First-principles data

compound, symmetry, system, method, remark, result
TaMo3S8, P-6m2, -, rVV10, -, density of states within about 0.4 eV of the Fermi level 0.185 states/eV per atom
AlN₂W, P3m1, -, DFT (PBEsol), -, energy of formation -0.73 eV/atom
SeTe₂Y₂, -, "As atom occupying a Te lattice site in a sheet, 1 out of 14", HSE03, -, calculated widest gap near the Fermi level 0.993 eV; calculated gap between filled and empty levels 0.000 eV; largest spin moment on one atom 0.149 μB
Cd2MgZnS3Te, Pm, "neutral S interstitial, 32-atom cell, from the pure elements", AM05, doubtful: it includes the strain energy of another functional's geometry, defect formation energy 1.29 eV